Relaxed structures from a DFT study of the etch step (*Ge)Ge(OH)3 + H2O(g) → *GeH + Ge(OH)4(g) (H2O breaking the last Ge-Ge back bond) on Ge(111), with one H on each top Ge atom

They can include metastable forms, forms that only their symmetry keeps from distorting, and reference structures, such as a clean host or a free molecule. Many lattices were held, and may come from another functional. Learned potentials proposed many of the starting structures, and made any amorphous part.

A slab (55 Ge, 20 H and 3 O atoms), relaxed in r2SCAN+rVV10 with the first 27 atoms held:
78
Lattice="11.9997 0 0 -5.9999 10.3921 0 0 0 25" pbc="T T F"
H 0 0 6
H 4 0 6
H 8 0 6
H -2 3.464 6
H 2 3.464 6
H 6 3.464 6
H -4 6.928 6
H 0 6.928 6
H 4 6.928 6
Ge 0 0 7.541
Ge 4 0 7.541
Ge 8 0 7.541
Ge -2 3.464 7.541
Ge 2 3.464 7.541
Ge 6 3.464 7.541
Ge -4 6.928 7.541
Ge 0 6.928 7.541
Ge 4 6.928 7.541
Ge 0 2.309 8.358
Ge 4 2.309 8.358
Ge 8 2.309 8.358
Ge -2 5.773 8.358
Ge 2 5.773 8.358
Ge 6 5.773 8.358
Ge -4 9.237 8.358
Ge 0 9.237 8.358
Ge 4 9.237 8.358
Ge -0.012 2.3 10.797
Ge 3.989 2.296 10.793
Ge 7.987 2.304 10.799
Ge -2.012 5.766 10.797
Ge 1.99 5.763 10.797
Ge 5.994 5.768 10.797
Ge -4.004 9.23 10.794
Ge -0.009 9.23 10.792
Ge 3.993 9.231 10.798
Ge 1.989 1.145 11.615
Ge 5.991 1.144 11.615
Ge 9.988 1.146 11.62
Ge -0.01 4.609 11.615
Ge 3.995 4.605 11.604
Ge 7.99 4.611 11.627
Ge -2.005 8.075 11.614
Ge 1.991 8.075 11.61
Ge 5.998 8.078 11.612
Ge 4.007 4.592 14.044
Ge 1.993 1.139 14.06
Ge 5.999 1.146 14.057
Ge 10 1.147 14.065
Ge -0.01 4.616 14.059
Ge 7.994 4.615 14.074
Ge -2.006 8.074 14.055
Ge 1.986 8.083 14.053
Ge 6.02 8.082 14.056
Ge 1.996 3.457 14.828
Ge -0.005 6.923 14.848
Ge 4.003 6.918 14.78
Ge -1.999 10.383 14.84
Ge 6.003 3.449 14.86
Ge 9.997 3.456 14.85
Ge -3.994 6.92 14.867
Ge 2.001 10.387 14.852
Ge 5.995 10.383 14.862
H 5.987 3.436 16.406
H -1.99 3.456 16.4
H 2.013 3.459 16.386
H -3.971 6.94 16.411
H 0.005 6.928 16.397
H -1.995 10.383 16.39
H 1.994 10.382 16.402
H 6.006 10.377 16.408
Ge 4.024 6.88 17.192
H 2.43 5.225 17.599
O 5.554 6.091 17.651
O 2.624 6.095 17.971
O 4.026 8.467 17.992
H 3.16 8.64 18.38
H 5.75 6.231 18.586

A slab (55 Ge, 20 H and 3 O atoms), relaxed in r2SCAN+rVV10 with the first 27 atoms held:
78
Lattice="11.9997 0 0 -5.9999 10.3921 0 0 0 25" pbc="T T F"
H 0 0 6
H 4 0 6
H 8 0 6
H -2 3.464 6
H 2 3.464 6
H 6 3.464 6
H -4 6.928 6
H 0 6.928 6
H 4 6.928 6
Ge 0 0 7.541
Ge 4 0 7.541
Ge 8 0 7.541
Ge -2 3.464 7.541
Ge 2 3.464 7.541
Ge 6 3.464 7.541
Ge -4 6.928 7.541
Ge 0 6.928 7.541
Ge 4 6.928 7.541
Ge 0 2.309 8.358
Ge 4 2.309 8.358
Ge 8 2.309 8.358
Ge -2 5.773 8.358
Ge 2 5.773 8.358
Ge 6 5.773 8.358
Ge -4 9.237 8.358
Ge 0 9.237 8.358
Ge 4 9.237 8.358
Ge -0.009 2.305 10.795
Ge 3.989 2.301 10.794
Ge 7.987 2.305 10.797
Ge -2.013 5.767 10.797
Ge 1.994 5.766 10.797
Ge 5.989 5.767 10.799
Ge -4.009 9.23 10.795
Ge -0.015 9.232 10.792
Ge 3.994 9.235 10.796
Ge 1.99 1.147 11.612
Ge 5.99 1.147 11.615
Ge 9.99 1.152 11.615
Ge -0.008 4.614 11.613
Ge 3.993 4.606 11.62
Ge 7.989 4.613 11.622
Ge -2.009 8.075 11.617
Ge 1.989 8.08 11.598
Ge 5.994 8.077 11.618
Ge 1.989 8.099 14.036
Ge 1.995 1.157 14.054
Ge 5.995 1.158 14.058
Ge 9.995 1.157 14.059
Ge -0.001 4.612 14.057
Ge 3.999 4.598 14.067
Ge 7.992 4.618 14.067
Ge -2.013 8.085 14.062
Ge 6.01 8.091 14.064
Ge -0.003 0.008 14.848
Ge 3.997 0.003 14.842
Ge 7.997 0.006 14.847
Ge 9.997 3.466 14.846
Ge -0.001 6.927 14.825
Ge 3.991 6.927 14.788
Ge 1.995 3.46 14.856
Ge 6.003 3.459 14.867
Ge 7.997 6.923 14.864
H 0.007 0.016 16.396
H 3.999 0.001 16.392
H 6.01 3.445 16.412
H -1.992 3.462 16.396
H 1.993 3.46 16.403
H 0.014 6.928 16.384
H 7.999 6.927 16.411
H 2.004 10.376 16.396
Ge 3.955 6.98 17.209
H 1.692 7.449 17.56
O 4.17 5.297 17.749
O 2.522 7.73 17.965
O 5.264 7.91 17.971
H 4.912 8.731 18.335
H 4.383 5.262 18.689

A slab (55 Ge, 20 H and 3 O atoms), relaxed in r2SCAN+rVV10 with the first 27 atoms held:
78
Lattice="11.9997 0 0 -5.9999 10.3921 0 0 0 25" pbc="T T F"
H 0 0 6
H 4 0 6
H 8 0 6
H -2 3.464 6
H 2 3.464 6
H 6 3.464 6
H -4 6.928 6
H 0 6.928 6
H 4 6.928 6
Ge 0 0 7.541
Ge 4 0 7.541
Ge 8 0 7.541
Ge -2 3.464 7.541
Ge 2 3.464 7.541
Ge 6 3.464 7.541
Ge -4 6.928 7.541
Ge 0 6.928 7.541
Ge 4 6.928 7.541
Ge 0 2.309 8.358
Ge 4 2.309 8.358
Ge 8 2.309 8.358
Ge -2 5.773 8.358
Ge 2 5.773 8.358
Ge 6 5.773 8.358
Ge -4 9.237 8.358
Ge 0 9.237 8.358
Ge 4 9.237 8.358
Ge 0.002 2.313 10.797
Ge 4.005 2.312 10.795
Ge 8.003 2.313 10.796
Ge -1.997 5.778 10.796
Ge 2.001 5.778 10.797
Ge 6.005 5.779 10.797
Ge -3.995 9.244 10.796
Ge 0.005 9.241 10.794
Ge 4.001 9.241 10.798
Ge 2.005 1.16 11.618
Ge 6.005 1.157 11.617
Ge 10.003 1.157 11.62
Ge 0.003 4.621 11.618
Ge 4.005 4.621 11.607
Ge 8.005 4.621 11.618
Ge -1.994 8.086 11.617
Ge 2.002 8.086 11.622
Ge 6.006 8.088 11.617
Ge 4.013 4.609 14.049
Ge 2.003 1.147 14.062
Ge 6.009 1.154 14.06
Ge 10.002 1.152 14.063
Ge -0.001 4.626 14.063
Ge 8.009 4.619 14.062
Ge -1.993 8.085 14.06
Ge 1.991 8.092 14.068
Ge 6.018 8.093 14.062
Ge 4.01 0.002 14.847
Ge -1.992 3.459 14.85
Ge 2.004 3.464 14.83
Ge 6.013 3.462 14.849
Ge -3.989 6.926 14.848
Ge 4.006 6.928 14.806
Ge 0.002 0.004 14.863
Ge 8.006 0.004 14.864
Ge 0.002 6.929 14.861
H 4.009 0 16.397
H 8.003 0.012 16.409
H -1.99 3.46 16.4
H 2.007 3.464 16.388
H 6.006 3.465 16.398
H -3.981 6.922 16.397
H 0.003 6.921 16.407
H -5.995 10.388 16.41
Ge 4.009 6.88 17.232
H 3.299 4.682 17.578
O 2.637 7.892 17.744
O 3.948 5.265 17.989
O 5.447 7.57 18.015
H 5.996 6.862 18.373
H 2.695 8.1 18.684

A slab (55 Ge, 20 H and 3 O atoms), relaxed in r2SCAN+rVV10 with the first 27 atoms held:
78
Lattice="11.9997 0 0 -5.9999 10.3921 0 0 0 25" pbc="T T F"
H 0 0 6
H 4 0 6
H 8 0 6
H -2 3.464 6
H 2 3.464 6
H 6 3.464 6
H -4 6.928 6
H 0 6.928 6
H 4 6.928 6
Ge 0 0 7.541
Ge 4 0 7.541
Ge 8 0 7.541
Ge -2 3.464 7.541
Ge 2 3.464 7.541
Ge 6 3.464 7.541
Ge -4 6.928 7.541
Ge 0 6.928 7.541
Ge 4 6.928 7.541
Ge 0 2.309 8.358
Ge 4 2.309 8.358
Ge 8 2.309 8.358
Ge -2 5.773 8.358
Ge 2 5.773 8.358
Ge 6 5.773 8.358
Ge -4 9.237 8.358
Ge 0 9.237 8.358
Ge 4 9.237 8.358
Ge -0.013 2.303 10.798
Ge 3.991 2.298 10.793
Ge 7.988 2.304 10.798
Ge -2.014 5.765 10.797
Ge 1.99 5.765 10.797
Ge 5.994 5.769 10.797
Ge -4.004 9.236 10.793
Ge -0.011 9.229 10.792
Ge 3.992 9.231 10.798
Ge 5.992 1.143 11.614
Ge 9.988 1.147 11.62
Ge 1.99 1.151 11.617
Ge -0.011 4.612 11.616
Ge 3.994 4.606 11.605
Ge 7.989 4.611 11.625
Ge -2.008 8.074 11.612
Ge 1.989 8.076 11.61
Ge 5.999 8.081 11.611
Ge 4.004 4.595 14.046
Ge 1.991 1.144 14.062
Ge 5.992 1.15 14.057
Ge 9.996 1.147 14.065
Ge -0.015 4.617 14.062
Ge 7.989 4.617 14.072
Ge -2.015 8.078 14.053
Ge 1.975 8.081 14.053
Ge 6.012 8.087 14.056
Ge 1.993 3.461 14.832
Ge 9.99 3.456 14.849
Ge -0.017 6.924 14.849
Ge 3.993 6.921 14.776
Ge -2.004 10.384 14.842
Ge 1.994 10.388 14.847
Ge 6 3.451 14.862
Ge 7.998 6.922 14.865
Ge 5.993 10.388 14.864
H 5.99 3.435 16.407
H 10.001 3.45 16.4
H 2.01 3.467 16.39
H -3.979 6.942 16.409
H -0.009 6.93 16.398
H -5.994 10.384 16.41
H -2 10.381 16.392
H 1.986 10.382 16.398
Ge 4.002 6.904 17.191
H 2.313 5.356 17.623
O 5.475 6.025 17.669
O 2.55 6.224 17.973
O 4.117 8.495 17.975
H 3.257 8.764 18.318
H 5.691 6.191 18.596

A slab (55 Ge, 20 H and 3 O atoms), relaxed in r2SCAN+rVV10 with the first 27 atoms held:
78
Lattice="11.9997 0 0 -5.9999 10.3921 0 0 0 27.5" pbc="T T F"
H 0 0 6
H 4 0 6
H 8 0 6
H -2 3.464 6
H 2 3.464 6
H 6 3.464 6
H -4 6.928 6
H 0 6.928 6
H 4 6.928 6
Ge 0 0 7.541
Ge 4 0 7.541
Ge 8 0 7.541
Ge -2 3.464 7.541
Ge 2 3.464 7.541
Ge 6 3.464 7.541
Ge -4 6.928 7.541
Ge 0 6.928 7.541
Ge 4 6.928 7.541
Ge 0 2.309 8.358
Ge 4 2.309 8.358
Ge 8 2.309 8.358
Ge -2 5.773 8.358
Ge 2 5.773 8.358
Ge 6 5.773 8.358
Ge -4 9.237 8.358
Ge 0 9.237 8.358
Ge 4 9.237 8.358
Ge 0.002 2.307 10.796
Ge 4.003 2.306 10.792
Ge 8.006 2.311 10.798
Ge -1.998 5.772 10.796
Ge 2.001 5.774 10.795
Ge 6.008 5.773 10.796
Ge -3.994 9.241 10.793
Ge 0.002 9.241 10.791
Ge 4.006 9.238 10.797
Ge 2.005 1.156 11.617
Ge 6.006 1.156 11.611
Ge 10.005 1.153 11.622
Ge 0.004 4.616 11.614
Ge 4.004 4.614 11.599
Ge 8.006 4.619 11.626
Ge -1.993 8.082 11.609
Ge 2.002 8.086 11.604
Ge 6.01 8.082 11.612
Ge 4.013 4.603 14.039
Ge -1.998 8.08 14.048
Ge 1.988 8.089 14.045
Ge 2.004 1.144 14.061
Ge 6.006 1.158 14.05
Ge 10.007 1.151 14.068
Ge -0.004 4.62 14.058
Ge 8.002 4.621 14.073
Ge 6.023 8.088 14.055
Ge 8.003 0.001 14.849
Ge 2.004 3.462 14.824
Ge -0.001 6.927 14.848
Ge 4.002 6.927 14.774
Ge -1.987 10.387 14.838
Ge -1.997 3.461 14.855
Ge 6.008 3.459 14.858
Ge -3.988 6.928 14.862
Ge -5.996 10.39 14.862
H 5.988 3.443 16.404
H -1.984 3.461 16.404
H 2.019 3.464 16.383
H -3.967 6.946 16.406
H 0.005 6.933 16.396
H -5.985 10.383 16.409
H -1.983 10.384 16.388
H 1.99 10.385 16.398
Ge 4.005 6.887 17.185
H 2.407 5.235 17.585
O 5.532 6.091 17.642
O 2.602 6.102 17.96
O 4.007 8.47 17.993
H 3.144 8.638 18.388
H 5.734 6.231 18.575

A slab (55 Ge, 22 H and 4 O atoms), relaxed in r2SCAN+rVV10 with the first 27 atoms held:
81
Lattice="11.9997 0 0 -5.9999 10.3921 0 0 0 27.5" pbc="T T F"
H 0 0 6
H 4 0 6
H 8 0 6
H -2 3.464 6
H 2 3.464 6
H 6 3.464 6
H -4 6.928 6
H 0 6.928 6
H 4 6.928 6
Ge 0 0 7.541
Ge 4 0 7.541
Ge 8 0 7.541
Ge -2 3.464 7.541
Ge 2 3.464 7.541
Ge 6 3.464 7.541
Ge -4 6.928 7.541
Ge 0 6.928 7.541
Ge 4 6.928 7.541
Ge 0 2.309 8.358
Ge 4 2.309 8.358
Ge 8 2.309 8.358
Ge -2 5.773 8.358
Ge 2 5.773 8.358
Ge 6 5.773 8.358
Ge -4 9.237 8.358
Ge 0 9.237 8.358
Ge 4 9.237 8.358
Ge 0 2.31 10.794
Ge 4.001 2.306 10.793
Ge 8 2.309 10.795
Ge -1.999 5.774 10.795
Ge 2.002 5.772 10.796
Ge 6 5.773 10.799
Ge -3.998 9.239 10.795
Ge 0 9.239 10.792
Ge 4.003 9.237 10.797
Ge 2.001 1.155 11.613
Ge 6.002 1.153 11.615
Ge 10.001 1.155 11.614
Ge 0.001 4.619 11.614
Ge 4.002 4.613 11.614
Ge 8.002 4.618 11.614
Ge -1.997 8.083 11.613
Ge 2.001 8.083 11.608
Ge 6.005 8.083 11.62
Ge 2 1.158 14.055
Ge 6.003 1.151 14.058
Ge 10.001 1.153 14.058
Ge 0.005 4.619 14.058
Ge 4 4.601 14.058
Ge 8.003 4.614 14.058
Ge -1.989 8.086 14.057
Ge 1.992 8.09 14.053
Ge 6.017 8.09 14.067
Ge 4 0.002 14.844
Ge -1.994 3.462 14.847
Ge -3.984 6.924 14.843
Ge 4.004 6.925 14.797
Ge 0.004 0.006 14.854
Ge 8.005 0.001 14.856
Ge 1.999 3.461 14.859
Ge 6.006 3.458 14.851
Ge 0.005 6.924 14.854
H 0.01 0.01 16.402
H 4 0.001 16.394
H 6.01 3.446 16.399
H -2.001 3.464 16.399
H 2.006 3.461 16.405
H -3.968 6.928 16.395
H 0.012 6.925 16.401
H 2.007 10.385 16.403
Ge 3.964 6.89 17.22
H 7.393 5.081 17.931
O 5.433 7.736 17.855
O 2.56 7.77 17.868
O 3.901 5.292 17.974
H 4.812 5.004 18.181
H 6.53 6.283 18.369
O 6.657 5.325 18.501
H 5.171 8.428 18.476
H 2.162 7.256 18.581

A slab (55 Ge, 22 H and 4 O atoms), relaxed in r2SCAN+rVV10 with the first 27 atoms held:
81
Lattice="11.9997 0 0 -5.9999 10.3921 0 0 0 27.5" pbc="T T F"
H 0 0 6
H 4 0 6
H 8 0 6
H -2 3.464 6
H 2 3.464 6
H 6 3.464 6
H -4 6.928 6
H 0 6.928 6
H 4 6.928 6
Ge 0 0 7.541
Ge 4 0 7.541
Ge 8 0 7.541
Ge -2 3.464 7.541
Ge 2 3.464 7.541
Ge 6 3.464 7.541
Ge -4 6.928 7.541
Ge 0 6.928 7.541
Ge 4 6.928 7.541
Ge 0 2.309 8.358
Ge 4 2.309 8.358
Ge 8 2.309 8.358
Ge -2 5.773 8.358
Ge 2 5.773 8.358
Ge 6 5.773 8.358
Ge -4 9.237 8.358
Ge 0 9.237 8.358
Ge 4 9.237 8.358
Ge 0.001 2.315 10.795
Ge 4.001 2.312 10.793
Ge 7.999 2.311 10.794
Ge -1.996 5.77 10.797
Ge 1.999 5.772 10.8
Ge 6 5.77 10.796
Ge -4.001 9.234 10.786
Ge 0 9.238 10.794
Ge 3.997 9.237 10.794
Ge 2.002 1.149 11.594
Ge 6 1.155 11.61
Ge 10.002 1.156 11.606
Ge 0.004 4.619 11.638
Ge 4.001 4.619 11.625
Ge 8.003 4.619 11.618
Ge -2.001 8.082 11.604
Ge 1.999 8.082 11.62
Ge 6.001 8.082 11.602
Ge 2.004 1.14 14.028
Ge 10.006 1.158 14.046
Ge -1.999 8.082 14.042
Ge 6.006 8.081 14.04
Ge 5.998 1.157 14.054
Ge 0.003 4.626 14.092
Ge 4.006 4.616 14.074
Ge 8.005 4.619 14.063
Ge 1.997 8.077 14.067
Ge 8.005 0.005 14.827
Ge 2.006 3.436 14.826
Ge -3.996 6.93 14.84
Ge 4.014 6.933 14.831
Ge -5.996 10.388 14.827
Ge -1.998 10.387 14.837
Ge -1.998 3.459 14.856
Ge 6.01 3.461 14.857
Ge -0.01 6.939 14.866
H 8.014 0.027 16.381
H 2.03 3.317 16.375
H 9.986 3.437 16.405
H 6.015 3.453 16.406
H -3.995 6.938 16.39
H -0.064 6.986 16.408
H 4.074 6.963 16.372
H -5.984 10.389 16.377
H -2.002 10.389 16.387
H 2.4 8.49 17.428
H 2.245 4.788 17.673
O 1.829 5.659 17.693
O 2.278 8.366 18.378
Ge 2.582 6.712 18.884
O 4.262 6.199 18.989
H 4.617 6.362 19.87
O 1.935 6.602 20.513
H 1.217 7.231 20.643

A slab (55 Ge, 22 H and 4 O atoms), relaxed in r2SCAN+rVV10 with the first 27 atoms held:
81
Lattice="11.9997 0 0 -5.9999 10.3921 0 0 0 27.5" pbc="T T F"
H 0 0 6
H 4 0 6
H 8 0 6
H -2 3.464 6
H 2 3.464 6
H 6 3.464 6
H -4 6.928 6
H 0 6.928 6
H 4 6.928 6
Ge 0 0 7.541
Ge 4 0 7.541
Ge 8 0 7.541
Ge -2 3.464 7.541
Ge 2 3.464 7.541
Ge 6 3.464 7.541
Ge -4 6.928 7.541
Ge 0 6.928 7.541
Ge 4 6.928 7.541
Ge 0 2.309 8.358
Ge 4 2.309 8.358
Ge 8 2.309 8.358
Ge -2 5.773 8.358
Ge 2 5.773 8.358
Ge 6 5.773 8.358
Ge -4 9.237 8.358
Ge 0 9.237 8.358
Ge 4 9.237 8.358
Ge -0.001 2.312 10.798
Ge 3.998 2.305 10.792
Ge 8.001 2.305 10.795
Ge -1.997 5.773 10.795
Ge 1.998 5.773 10.797
Ge 5.997 5.77 10.794
Ge -3.996 9.242 10.793
Ge -0.003 9.236 10.792
Ge 3.998 9.243 10.795
Ge 2 1.156 11.616
Ge 5.999 1.15 11.608
Ge 10.003 1.155 11.627
Ge 0.001 4.619 11.623
Ge 3.998 4.612 11.611
Ge 8.002 4.616 11.604
Ge -2.001 8.081 11.617
Ge 1.998 8.084 11.608
Ge 6.003 8.084 11.597
Ge 6.001 1.145 14.048
Ge 8.002 4.607 14.045
Ge 6.009 8.097 14.038
Ge 9.999 1.15 14.074
Ge 1.999 1.156 14.058
Ge 0.004 4.617 14.067
Ge 4.001 4.595 14.056
Ge -1.993 8.086 14.063
Ge 1.983 8.09 14.051
Ge 3.999 0.003 14.849
Ge 6.011 3.45 14.838
Ge -1.997 3.463 14.85
Ge 4.002 6.925 14.772
Ge 7.999 6.92 14.82
Ge 0.005 0.002 14.859
Ge 1.997 3.459 14.864
Ge 0 6.922 14.86
Ge 1.998 10.391 14.861
H 4.009 0.001 16.399
H 1.999 3.446 16.409
H 6.042 3.436 16.384
H 9.994 3.471 16.4
H 0.009 6.934 16.407
H 7.987 6.918 16.381
H -5.977 10.373 16.405
H 1.977 10.389 16.407
Ge 4.002 6.905 17.185
H 6.261 6.282 17.47
O 3.984 8.592 17.748
O 5.427 6.037 17.892
O 2.655 6.1 17.989
H 2.902 5.173 18.186
H 4.805 4.333 18.305
O 4.067 3.696 18.363
H 3.657 8.64 18.655
H 4.165 3.258 19.214

A slab (55 Ge, 22 H and 4 O atoms), relaxed in r2SCAN+rVV10 with the first 27 atoms held:
81
Lattice="11.9997 0 0 -5.9999 10.3921 0 0 0 27.5" pbc="T T F"
H 0 0 6
H 4 0 6
H 8 0 6
H -2 3.464 6
H 2 3.464 6
H 6 3.464 6
H -4 6.928 6
H 0 6.928 6
H 4 6.928 6
Ge 0 0 7.541
Ge 4 0 7.541
Ge 8 0 7.541
Ge -2 3.464 7.541
Ge 2 3.464 7.541
Ge 6 3.464 7.541
Ge -4 6.928 7.541
Ge 0 6.928 7.541
Ge 4 6.928 7.541
Ge 0 2.309 8.358
Ge 4 2.309 8.358
Ge 8 2.309 8.358
Ge -2 5.773 8.358
Ge 2 5.773 8.358
Ge 6 5.773 8.358
Ge -4 9.237 8.358
Ge 0 9.237 8.358
Ge 4 9.237 8.358
Ge -0.002 2.313 10.797
Ge 3.999 2.309 10.794
Ge 7.999 2.309 10.795
Ge -1.998 5.772 10.796
Ge 1.999 5.772 10.797
Ge 6.002 5.768 10.796
Ge -3.995 9.239 10.791
Ge -0.002 9.235 10.79
Ge 4 9.238 10.794
Ge 1.999 1.155 11.611
Ge 6 1.15 11.607
Ge 10 1.154 11.614
Ge 0.001 4.619 11.626
Ge 4.001 4.615 11.616
Ge 8.004 4.617 11.618
Ge -1.998 8.081 11.614
Ge 1.999 8.082 11.607
Ge 6.007 8.082 11.596
Ge 6.004 1.147 14.048
Ge 1.991 8.079 14.048
Ge 6.022 8.079 14.035
Ge 2.007 1.159 14.053
Ge 9.992 1.154 14.057
Ge -0.001 4.621 14.071
Ge 4.002 4.6 14.064
Ge 8.007 4.617 14.064
Ge -1.993 8.076 14.056
Ge 6.013 3.452 14.842
Ge 4.012 6.929 14.788
Ge -5.998 10.39 14.819
Ge -1.995 10.387 14.836
Ge -1.996 3.459 14.856
Ge 1.995 3.461 14.861
Ge -3.99 6.925 14.854
Ge 0.003 6.926 14.865
Ge 2 10.383 14.852
H 4.008 0.004 16.388
H 1.996 3.435 16.407
H 6.03 3.425 16.391
H 10.002 3.45 16.405
H -3.991 6.939 16.401
H 0.006 6.94 16.41
H 1.999 10.382 16.399
H 6.007 10.375 16.378
Ge 3.982 6.949 17.202
H 4.548 9.181 17.457
O 5.43 6.047 17.814
O 2.547 6.185 17.877
H 4.11 2.975 17.997
O 4.011 8.555 17.959
H 2.757 5.257 18.1
H 4.696 4.377 18.284
O 3.929 3.799 18.458
H 5.808 6.512 18.571

A slab (55 Ge, 22 H and 4 O atoms), relaxed in r2SCAN+rVV10 with the first 27 atoms held:
81
Lattice="11.9997 0 0 -5.9999 10.3921 0 0 0 27.5" pbc="T T F"
H 0 0 6
H 4 0 6
H 8 0 6
H -2 3.464 6
H 2 3.464 6
H 6 3.464 6
H -4 6.928 6
H 0 6.928 6
H 4 6.928 6
Ge 0 0 7.541
Ge 4 0 7.541
Ge 8 0 7.541
Ge -2 3.464 7.541
Ge 2 3.464 7.541
Ge 6 3.464 7.541
Ge -4 6.928 7.541
Ge 0 6.928 7.541
Ge 4 6.928 7.541
Ge 0 2.309 8.358
Ge 4 2.309 8.358
Ge 8 2.309 8.358
Ge -2 5.773 8.358
Ge 2 5.773 8.358
Ge 6 5.773 8.358
Ge -4 9.237 8.358
Ge 0 9.237 8.358
Ge 4 9.237 8.358
Ge 0 2.312 10.794
Ge 4 2.307 10.79
Ge 7.995 2.307 10.789
Ge -2.001 5.774 10.794
Ge 2 5.777 10.794
Ge 6.006 5.783 10.799
Ge -4.002 9.24 10.798
Ge -0.001 9.237 10.791
Ge 4.012 9.234 10.8
Ge 2.002 1.158 11.612
Ge 6 1.151 11.61
Ge 9.997 1.154 11.601
Ge 0.002 4.621 11.612
Ge 4.005 4.617 11.597
Ge 8.001 4.614 11.606
Ge -1.997 8.084 11.612
Ge 2.003 8.087 11.603
Ge 6.01 8.084 11.656
Ge 10.004 1.155 14.036
Ge 4.019 4.601 14.038
Ge 8.005 4.618 14.043
Ge 1.994 8.09 14.046
Ge 2.005 1.146 14.054
Ge 6 1.15 14.052
Ge -0.003 4.624 14.056
Ge -1.993 8.083 14.053
Ge 6.044 8.101 14.121
Ge 8.01 0.006 14.84
Ge 2.005 3.462 14.816
Ge 6.018 3.454 14.847
Ge 10 3.458 14.832
Ge 4.009 6.925 14.783
Ge -0.003 0.032 14.867
Ge -3.963 6.905 14.873
Ge 0.005 6.93 14.851
Ge -1.995 10.387 14.852
H 8.013 0.003 16.39
H -0.025 0.14 16.403
H 6.012 3.445 16.395
H 2.018 3.455 16.377
H 10.002 3.454 16.382
H -3.876 6.831 16.409
H 0.01 6.936 16.399
H -1.991 10.388 16.4
Ge 3.869 6.793 17.192
H 2.201 5.174 17.436
O 5.332 5.942 17.799
O 6.689 8.497 17.778
O 2.446 5.985 17.899
H 6.562 7.546 17.912
O 3.805 8.362 18.045
H 5.854 8.864 18.099
H 2.956 8.459 18.494
H 5.16 5.552 18.665

A slab (55 Ge, 22 H and 4 O atoms), relaxed in r2SCAN+rVV10 with the first 27 atoms held:
81
Lattice="11.9997 0 0 -5.9999 10.3921 0 0 0 27.5" pbc="T T F"
H 0 0 6
H 4 0 6
H 8 0 6
H -2 3.464 6
H 2 3.464 6
H 6 3.464 6
H -4 6.928 6
H 0 6.928 6
H 4 6.928 6
Ge 0 0 7.541
Ge 4 0 7.541
Ge 8 0 7.541
Ge -2 3.464 7.541
Ge 2 3.464 7.541
Ge 6 3.464 7.541
Ge -4 6.928 7.541
Ge 0 6.928 7.541
Ge 4 6.928 7.541
Ge 0 2.309 8.358
Ge 4 2.309 8.358
Ge 8 2.309 8.358
Ge -2 5.773 8.358
Ge 2 5.773 8.358
Ge 6 5.773 8.358
Ge -4 9.237 8.358
Ge 0 9.237 8.358
Ge 4 9.237 8.358
Ge 0.001 2.309 10.793
Ge 3.998 2.312 10.793
Ge 8.002 2.318 10.797
Ge -2.007 5.767 10.796
Ge 2.005 5.769 10.797
Ge 6.005 5.771 10.807
Ge -4.005 9.238 10.794
Ge 0.001 9.238 10.779
Ge 4.009 9.237 10.797
Ge 2.002 1.154 11.613
Ge 6.002 1.151 11.588
Ge 10.002 1.155 11.611
Ge 0.001 4.618 11.608
Ge 4.005 4.617 11.632
Ge -1.995 8.083 11.583
Ge 2.001 8.084 11.59
Ge 6.003 8.077 11.639
Ge 8 4.619 11.655
Ge 6.002 1.153 14.017
Ge -2.001 8.091 14.011
Ge 2.001 8.096 14.028
Ge 2.004 1.151 14.056
Ge 10.004 1.155 14.053
Ge 0.005 4.609 14.05
Ge 4.006 4.591 14.088
Ge 7.996 4.622 14.115
Ge 6.024 8.087 14.097
Ge 7.998 0.009 14.828
Ge -0.003 6.931 14.795
Ge 3.996 6.923 14.813
Ge -1.984 10.388 14.822
Ge 0.002 0.009 14.86
Ge 6.006 3.43 14.869
Ge -1.991 3.46 14.854
Ge 1.995 3.453 14.861
Ge -3.963 6.942 14.871
H 0.006 0.033 16.408
H 7.985 0.005 16.375
H 5.978 3.274 16.401
H -1.953 3.441 16.402
H 1.974 3.442 16.408
H -0.025 6.938 16.355
H -3.824 7.057 16.4
H -1.962 10.368 16.372
Ge 3.718 7.041 17.219
O 6.375 5.593 17.333
H 1.481 7.71 17.385
H 5.615 5.141 17.733
H 6.41 6.431 17.817
O 3.644 5.378 17.903
O 2.297 7.908 17.862
O 5.012 7.918 18.09
H 4.635 8.656 18.584
H 3.149 5.377 18.732
